Calculated properties

Compound; Functional; Length of the breaking Al-F bond in the transition state [Å]; ν‡ (magnitude of the imaginary frequency, fixed slab) [cm^-1]; q_ads(TS), net Bader charge [e]; Zero-point energy contribution to the forward activation barrier [eV]
the reaction AlF2* → AlF* + F* on Al-terminated NiAl(100); rev-vdW-DF2; 2.94; 68; -1.17; -0.02